First-principles data

low-density a-InGaZnO4 (ρ = 4.75 g/cm³), O atom (bonded to 2 Ga and 1 Zn; 2.80 Å from the defect) at an O vacancy holding two H (charge +2; as one H on metal and a hydroxyl; the missing O was bonded to 2 In and 1 Zn; nearest metals In at 2.0 Å, Zn at 2.5 Å, Zn at 2.8 Å, Zn at 3.7 Å and Ga at 4.0 Å) / r²SCAN (remark: not checked against measurements; a learned potential made the glass; includes a lasting rearrangement of the glass; without the cell's charged background, about 0.2 eV higher per unit of positive charge; with the core hole its sign may differ) / initial-state O 1s binding-energy shift (relative to its element's mean in the defect-free film) 0.00 eV / initial-state O 1s binding-energy shift (relative to the same atom without the defect) 0.17 eV